Computed values

compound & symmetry & system & method & remark & result \\
\hline
isolated neutral Cd–Xe diatomic system & - & lowest electronic state found, relative to the separate atoms & scalar-relativistic PBE0 & not checked against measurements & interaction energy (3.75 Å apart) 0.039 eV \\
polar orthorhombic (space group No. 29) ZrO$_2$ co-substituted with La (3.12% of cation sites) and Y (3.12% of cation sites) plus compensating O-site vacancies (1.56% of O sites) & - & stress-free, one quasi-random Zr30LaYO63 cell, uniform polarization reversal with oxygen crossing the cation planes, through Pbcm & DFT-PBEsol & the same calculation in r2SCAN+rVV10 missed its lab check; real films switch at far lower fields & intrinsic coercive field from the path's steepest slope (forward) 14.8 MV/cm; intrinsic coercive field from the path's steepest slope (backward) 15.1 MV/cm \\
isolated neutral Ga–Ge diatomic system & - & lowest electronic state found, head-on collision, by centre-of-mass energy & scalar-relativistic Hartree-Fock & not checked against measurements & distance of closest approach (at 1 eV) 1.917 Å; distance of closest approach (at 3 eV) 1.787 Å; distance of closest approach (at 10 eV) 1.545 Å; distance of closest approach (at 30 eV) 1.280 Å; distance of closest approach (at 100 eV) 1.009 Å; distance of closest approach (at 300 eV) 0.800 Å \\
orthorhombic Pca2_1 Hf$_{0.5}$Zr$_{0.5}$O$_2$:Y (6.25% of cation sites) with compensating vacancies on 1.56% and additional uncompensated vacancies on 1.56% of the O sites & - & stress-free, one quasi-random Hf15Zr15Y2O62 cell, uniform polarization reversal through the tetragonal structure & DFT-PBEsol & the same calculation in r2SCAN+rVV10 missed its lab check; real films switch at far lower fields & intrinsic coercive field from the path's steepest slope (forward) 9.4 MV/cm; intrinsic coercive field from the path's steepest slope (backward) 7.2 MV/cm \\
low-cristobalite SiO$_2$(101) carrying 4.9 single silanol (≡Si–OH) sites per nm² & - & etch step (*O)2SiF2 + PF3(g) → (*O)SiF3 + *OPF2 (PF3 breaking the Si-O back bond; once the site has reacted with 1 HF), 1.63 nm² cell & HSE06-D3(BJ)//r2SCAN+rVV10 & r2SCAN+rVV10 missed its lab check on barriers & activation barrier (from the adsorbed state) 2.10 eV; transition-state energy (relative to the separated reactants) 1.80 eV; reverse barrier 1.37 eV; overall barrier (largest rise from any state to a later one) 2.10 eV \\
Mo & Im-3m, #229 & Te substituting for Mo at the (112) coherent twin boundary & RPBE on r2SCAN geometries & not checked against measurements & segregation energy (on the site nearest the fault plane, negative if bound) -0.342 eV; segregation energy (on the lowest site near the fault, negative if bound) -0.371 eV \\
a shorted capacitor of tetragonal (P4mm) PbTiO3 (001) between Rh-ended RhAl(001) electrodes & - & 17 cation planes thick, ending in PbO, CsCl-type RhAl strained to fit the film, abrupt single-domain model, at the interface that the polarization points toward & r2SCAN+rVV10 & not checked against measurements; the electrode is strained by up to 7.8% & distance from the film's outermost cations to the electrode's first plane 2.59 Å; buckling of the electrode's first plane 0.08 Å; Bader charge of the nearer half of the electrode -1.51 e/nm²; mean Bader charge of the film's outermost O -1.16 e; greatest height of the film's O beyond its outermost cations -0.44 Å \\
the reaction CH3CHOH* → CH2CHOH* + H* on Rh(111) & - & - & harmonic transition-state theory on optB88-vdW//rev-vdW-DF2 & the same calculation in rev-vdW-DF2 missed its lab check on barriers & log10 of the forward rate constant in s⁻¹ (200 °C) 7.3; log10 of the forward rate constant in s⁻¹ (300 °C) 8.2; log10 of the forward rate constant in s⁻¹ (400 °C) 8.9; log10 of the backward rate constant in s⁻¹ (300 °C, per site at unit coverages) 6.7 \\
epsilon-Ti2N & P42/mnm & - & DFT-r2SCAN & not checked against measurements & share of the projected density of states at the Fermi level (Ti s orbitals) 4 %; share of the projected density of states at the Fermi level (Ti p orbitals) 1 %; share of the projected density of states at the Fermi level (Ti d orbitals) 91 %; share of the projected density of states at the Fermi level (N p orbitals) 4 % \\
SOCl + Cl⁻ channel of DEA to gaseous SOCl$_2$ & - & - & B2GP-PLYP-D3(BJ)//ωB97X-D3(BJ) & not checked against measurements & thermochemical threshold energy at 0 K -1.42 eV \\
Cl_O in amorphous In-Ga-Zn-O (In:Ga:Zn = 3:2:1) & - & at an O site originally bonded to Ga at 1.82 Å, Zn at 1.88 Å, In at 2.14 Å, Fermi level at the conduction band minimum, against ½Cl2 and ½O2 & HISS & a learned potential made the glass; not checked against measurements; one site in one model & formation energy (charge +1) 2.33 eV; formation energy (charge -1) 3.95 eV \\
layered hexagonal (held flat) AlN with Y on 16.7% of the cation sites, with the dopants filling adjacent basal planes in turn & - & stress-free, Al40Y8N48 cell & HSE06 on r2SCAN+rVV10 geometries & not checked against measurements & energy relative to the wurtzite phase 227.3 meV per formula unit \\
gas-phase reaction Co(MeCp)(chd) + NH3 → Co(NH2)(chd) + MeCpH & - & chd: 1,3-cyclohexadiene & transition-state theory on ωB97M-V//PBE0-D3(BJ) & not checked against measurements; unsure, as CCSD(T) disagrees; spin-contaminated; the products need a change of spin; the barrier from the reactants' complex may be much higher & log10 of the rate per molecule in s⁻¹ under 100 Pa of the co-reactant (200 °C) -18.1; log10 of the rate per molecule in s⁻¹ under 100 Pa of the co-reactant (300 °C) -14.4; log10 of the rate per molecule in s⁻¹ under 100 Pa of the co-reactant (400 °C) -11.7 \\
amorphous In-Ga-Zn oxide (In:Ga:Zn = 4:1:1) & - & O atom (bonded to 4 In; 3.93 Å from the defect) at an O vacancy holding one H (charge +1; as H on metal; the missing O was bonded to 1 In and 2 Ga; nearest metals Ga at 1.8 Å, In at 2.3 Å, Ga at 2.7 Å, In at 3.6 Å and In at 3.6 Å) & HSE06 on r2SCAN geometries & such values missed their lab check; a learned potential made the glass & quadrupole coupling C_Q of ¹⁷O -1.84 MHz \\
substitutional Cl on the O site in amorphous In-Zn-O (In:Zn = 1:2) & - & at an O site originally bonded to Zn at 1.96 Å, Zn at 2.03 Å, In at 2.06 Å, In at 2.46 Å & HISS & a learned potential made the glass; not checked against measurements; one site in one model; a lower form of another sort isn't counted & reaction energy of filling the O vacancy (negative if favourable) (from ½Cl2, charge 0 when empty and +1 when filled, Fermi level at the conduction band minimum) -1.34 eV; reaction energy of filling the O vacancy (negative if favourable) (from ½Cl2, charge +2 when empty and +1 when filled, Fermi level at the conduction band minimum) -3.92 eV \\
gas-phase reaction MoCl4(PMe3)2 + NH3 → MoCl3(NH2)(PMe3)2 + HCl & - & - & r2SCAN-D4//PBE0-D3(BJ) & not checked against measurements & reaction enthalpy at 298 K 51.3 kJ/mol \\
amorphous indium-gallium oxide (1:5 In:Ga) & - & Ga atom (bonded to 5 O at 1.85 to 2.08 Å), defect-free, quenched sample 2 & DFT-r2SCAN & such values missed their lab check; a learned potential made the glass & quadrupole coupling C_Q of ⁷¹Ga -12.4 MHz; field-gradient asymmetry η 0.51 \\
reaction Al(acac)(CH3)* → Al(acac)* + CH3* on Al/Co-terminated CoAl(110) & - & acac: acetylacetonate & harmonic transition-state theory on optB88-vdW//rev-vdW-DF2 & the same calculation in rev-vdW-DF2 missed its lab check on barriers; the program warned about an electronic state & log10 of the forward rate constant in s⁻¹ (200 °C) 8.2; log10 of the forward rate constant in s⁻¹ (300 °C) 9.3; log10 of the forward rate constant in s⁻¹ (400 °C) 10.1 \\
clean TiN(100) surface & - & trimethylgallium adsorbed, 1.16 nm² cell & transition-state theory on optB88-vdW//r2SCAN+rVV10 & not checked against measurements & Arrhenius activation energy of molecular desorption (250 °C) 1.23 eV; log10 of the rate constant of molecular desorption in s⁻¹ (150 °C) 4.2; log10 of the rate constant of molecular desorption in s⁻¹ (250 °C) 7.1; log10 of the rate constant of molecular desorption in s⁻¹ (350 °C) 8.9; log10 of the rate constant of molecular desorption in s⁻¹ (450 °C) 10.3 \\
atomic H adsorbed on Si-terminated CoSi2(111) precovered with 2.0 Co(Cp) per nm² & - & 1.49 nm² cell & rev-vdW-DF2 & this method missed its lab check on clean surfaces & formation energy (against H2(g)) -0.23 eV \\
L12 Al$_3$Sc Σ5 (210)[001] STGB containing Ag substituted for Al & - & 0.89 solute atoms per nm² & r2SCAN + Landauer transport & this method missed its lab check on pure metals' clean boundaries; may not be converged & specific resistance added to the clean boundary's 0.32 fΩ m²; specific resistance 1.86 fΩ m²; mean electron reflection probability 51.7 %; Landauer conductance per area 0.2783 ×10¹⁵ S/m² \\
beta-Ga2O3 & C2/m & vacancy on O's site, threefold (two tetrahedral Ga neighbors) O site, neutral, 1e20 defects/cm³ & r2SCAN + T-matrix and Boltzmann transport & this method missed its lab check; the longest shear waves are probably too slow; a lower structure may have been missed; this charge state may not be the stable one & mean phonon-defect scattering rate (1 THz) 0.14 ns⁻¹ \\
the reaction SiIOCH(CH2N(CH3)2)(CH3)* → SiOCH(CH2N(CH3)2)(CH3)* + I* on Ni/Si-terminated NiSi(111) & - & - & optB88-vdW//rev-vdW-DF2 & not checked against measurements & reaction energy (each species adsorbed separately) -0.99 eV \\
hydroxylated monoclinic HfO2(-111), with 2.3 terminal OH and 2.3 bridging OH per nm² & - & surface O atom (bonded to 2 Hf, and to Hf of the adsorbate; 0.7 Å below the adsorbate-free surface's top heavy atom) beside the adsorbed product of the step O-H* + O-HfBr3* → (O)2HfBr2* + HBr (earlier: HfBr4 binds at O-H and loses Br as HBr), coverage 0.76 per nm² & r2SCAN on r2SCAN+rVV10 geometries & the product may have lower forms & Bader charge of O (ground state) -1.29 e; Bader charge of O (with the core hole, counting its charge) -0.78 e \\